DFT results

Compound	Method	Shortest C–Ir bond length between adsorbate and surface [Å]	d(C–C) in the adsorbate [Å]	Internal C-O bond length of the adsorbate [Å]
Ir(111) with adsorbed CCO	rev-vdW-DF2	2.06	1.34	1.16